r2SCAN with half a core hole predicts that an O atom (neighbours Ga at 1.91 Å (which has 4 O), Zn at 1.94 Å (3 O), Zn at 2.02 Å (3 O), Zn at 2.21 Å (6 O); 3.03 Å from the defect) at an O vacancy (charge 0; the missing O was bonded to 1 In, 1 Ga and 2 Zn; nearest metals Ga at 1.5 Å, In at 1.9 Å, Zn at 2.2 Å, Zn at 2.5 Å and In at 3.5 Å) in amorphous InGaZnO4 (cooled at 270 K/ps) (remark: such values missed their lab check; a learned potential made the glass) has a shift of the onset of the O K-edge absorption (relative to the same atom without the defect) of -0.30 eV and a shift of the centroid of the O K-edge absorption (relative to the same atom without the defect) of -0.01 eV. r2SCAN with a full core hole gives an O atom (neighbours Ga at 1.89 Å (which has 4 O), Zn at 1.97 Å (3 O), Zn at 2.09 Å (5 O), In at 2.16 Å (5 O); 2.58 Å from the defect) at an O vacancy (charge +2; the missing O was bonded to 2 In and 2 Zn; nearest metals In at 2.2 Å, In at 2.3 Å, Zn at 2.4 Å, Zn at 2.8 Å and Zn at 3.0 Å) in amorphous mixed oxide of indium, gallium and zinc in the atomic proportions 3:1:1 (remark: such values missed their lab check; a learned potential made the glass) a shift of the onset of the O K-edge absorption (relative to the same atom without the defect) of -0.22 eV and a shift of the centroid of the O K-edge absorption (relative to the same atom without the defect) of -0.09 eV. r2SCAN with a full core hole predicts that an O atom (neighbours In at 2.07 Å (which has 5 O), In at 2.12 Å (6 O), In at 2.23 Å (5 O), In at 2.28 Å (5 O); 2.43 Å from the defect) at an O vacancy (charge +2; the missing O was bonded to 3 In; nearest metals In at 2.1 Å, In at 2.4 Å, In at 2.5 Å, Ga at 3.1 Å and Zn at 3.5 Å) in amorphous In-Ga-Zn oxide (In:Ga:Zn = 5:1:3) (remark: such values missed their lab check; a learned potential made the glass) has a shift of the onset of the O K-edge absorption (relative to the same atom without the defect) of -0.07 eV and a shift of the centroid of the O K-edge absorption (relative to the same atom without the defect) of 0.60 eV. r2SCAN with half a core hole gives an O atom (neighbours Ga at 1.82 Å (which has 4 O), Zn at 1.85 Å (4 O), In at 2.22 Å (4 O); 3.37 Å from the defect) at an O vacancy (charge 0; the missing O was bonded to 3 In and 1 Ga; nearest metals Ga at 1.5 Å, In at 1.8 Å, In at 2.3 Å, In at 2.8 Å and In at 3.8 Å) in amorphous mixed oxide of indium, gallium and zinc in the atomic proportions 4:1:1 (remark: such values missed their lab check; a learned potential made the glass) a shift of the onset of the O K-edge absorption (relative to the same atom without the defect) of -0.40 eV and a shift of the centroid of the O K-edge absorption (relative to the same atom without the defect) of -0.02 eV. r2SCAN with a full core hole gives an O atom (neighbours Zn at 1.91 Å (which has 3 O), Ga at 1.93 Å (4 O), Zn at 1.99 Å (4 O), Zn at 2.17 Å (4 O); 2.67 Å from the defect) at an O vacancy (charge 0; the missing O was bonded to 1 Ga and 3 Zn; nearest metals Zn at 1.5 Å, Ga at 1.5 Å, Zn at 2.0 Å, Zn at 2.3 Å and Zn at 3.4 Å) in amorphous mixed oxide of indium, gallium and zinc in the atomic proportions 1:3:6 (remark: such values missed their lab check; a learned potential made the glass) a shift of the onset of the O K-edge absorption (relative to the same atom without the defect) of -0.23 eV and a shift of the centroid of the O K-edge absorption (relative to the same atom without the defect) of -0.11 eV. r2SCAN with half a core hole predicts that an O atom (neighbours Zn at 1.98 Å (which has 5 O), In at 2.19 Å (5 O), In at 2.24 Å (6 O), In at 2.37 Å (6 O); 2.38 Å from the defect) at an O vacancy (charge +2; the missing O was bonded to 2 In and 1 Zn; nearest metals In at 2.1 Å, Zn at 2.2 Å, In at 2.6 Å, In at 3.3 Å and In at 3.4 Å) in amorphous In-Ga-Zn oxide (In:Ga:Zn = 10:1:1) (remark: such values missed their lab check; a learned potential made the glass) has a shift of the onset of the O K-edge absorption (relative to the same atom without the defect) of 0.13 eV and a shift of the centroid of the O K-edge absorption (relative to the same atom without the defect) of -0.26 eV. LAK with a full core hole on r2SCAN geometries gives a hydroxyl's O at interstitial H (charge +1) in amorphous In2O3 (remark: such values missed their lab check; a learned potential made the glass; some sites aren't minima in HSE06; some sites include a lasting rearrangement of the glass) a shift of the onset of the O K-edge absorption (relative to the same atom without the defect, mean over 16 sites) of 2.16 eV, a shift of the onset of the O K-edge absorption (relative to the same atom without the defect, lowest of 16 sites) of 1.52 eV, a shift of the onset of the O K-edge absorption (relative to the same atom without the defect, highest of 16 sites) of 2.61 eV, a scatter (1σ) of the shift of the onset of the O K-edge absorption (over 16 sites) of 0.29 eV, a shift of the onset of the O K-edge absorption (relative to the same atom without the defect, mean over the 4 sites where it's bonded to 2 In) of 1.98 eV and a shift of the onset of the O K-edge absorption (relative to the same atom without the defect, mean over the 11 sites where it's bonded to 3 In) of 2.21 eV. LAK with a full core hole on r2SCAN geometries predicts that an O atom (neighbours Zn at 1.95 Å (which has 4 O), Zn at 2.01 Å (4 O), In at 2.04 Å (4 O), Zn at 2.34 Å (5 O); 3.06 Å from the defect) at an O vacancy (charge 0; the missing O was bonded to 3 In and 1 Zn; nearest metals Zn at 1.7 Å, In at 2.1 Å, In at 2.1 Å, In at 2.6 Å and In at 3.5 Å) in amorphous In-Ga-Zn oxide (In:Ga:Zn = 2:1:1) (remark: such values missed their lab check; a learned potential made the glass) has a shift of the onset of the O K-edge absorption (relative to the same atom without the defect) of -0.10 eV and a shift of the centroid of the O K-edge absorption (relative to the same atom without the defect) of 0.11 eV. LAK with a full core hole on r2SCAN geometries predicts that an O atom (neighbours Ga at 1.81 Å (which has 4 O), Ga at 1.85 Å (4 O), Zn at 2.13 Å (4 O), In at 2.35 Å (6 O); 3.1 Å from the defect) at an O vacancy (charge +2; the missing O was bonded to 1 In, 1 Ga and 2 Zn; nearest metals Zn at 2.3 Å, Zn at 2.3 Å, Ga at 2.9 Å, Ga at 3.2 Å and In at 3.7 Å) in amorphous mixed oxide of indium, gallium and zinc in the atomic proportions 4:2:3 (remark: such values missed their lab check; a learned potential made the glass; includes a lasting rearrangement of the glass) has a shift of the onset of the O K-edge absorption (relative to the same atom without the defect) of 0.06 eV and a shift of the centroid of the O K-edge absorption (relative to the same atom without the defect) of -0.11 eV. r2SCAN with a full core hole predicts that an O atom (of a hydroxyl; neighbours Zn at 1.93 Å (which has 4 O), Zn at 2.07 Å (4 O), In at 2.43 Å (5 O); H at 0.979 Å; 0.98 Å from the defect) at interstitial H (charge +1; as a hydroxyl; nearest metals Zn at 2.4 Å, Zn at 2.5 Å, In at 2.8 Å, Ga at 3.0 Å and In at 3.1 Å) in amorphous mixed oxide of indium, gallium and zinc in the atomic proportions 2:1:2 (remark: such values missed their lab check; a learned potential made the glass) has a shift of the onset of the O K-edge absorption (relative to the same atom without the defect) of 2.05 eV and a shift of the centroid of the O K-edge absorption (relative to the same atom without the defect) of 0.73 eV.